Computed values

[r2SCAN+rVV10] antimony-doped tetragonal Hf0.5Zr0.5O2 (space group P42/nmc) with Sb on 6.25% of its cation sites and compensating vacancies on 1.56% of its O sites, zero stress, one Hf15Zr15Sb2O63 special quasirandom structure (SQS) (remark: the tetragonal cell is distorted, and is tetragonal only on average): average Bader charge per Sb atom = 2.01 e, average Bader charge per Hf atom = 2.73 e, average Bader charge per Zr atom = 2.69 e, average Bader charge per O atom = -1.36 e
[r2SCAN+rVV10] ZrO2 (polar orthorhombic Pca2₁) doped with Sb on 6.25% of the cation sublattice and charge-balanced by vacancies on 1.56% of O sites, zero stress, one Zr30Sb2O63 special quasirandom structure (SQS): average Bader charge per Sb atom = 2.02 e, average Bader charge per Zr atom = 2.69 e, average Bader charge per O atom = -1.34 e
[r2SCAN+rVV10] Hf0.5Zr0.5O2 (polar orthorhombic Pca2₁) doped with Sb on 18.8% of the cation sublattice and charge-balanced by vacancies on 4.69% of O sites, zero stress, one Hf13Zr13Sb6O61 special quasirandom structure (SQS): average Bader charge per Sb atom = 1.99 e, average Bader charge per Hf atom = 2.73 e, average Bader charge per Zr atom = 2.68 e, average Bader charge per O atom = -1.35 e
[r2SCAN+rVV10] monoclinic HfO2, space group P21/c, doped with antimony (18.8% of cation sites) and containing 4.69% compensating oxygen vacancies, zero stress, one Hf26Sb6O61 special quasirandom structure (SQS): average Bader charge per Sb atom = 1.99 e, average Bader charge per Hf atom = 2.72 e, average Bader charge per O atom = -1.35 e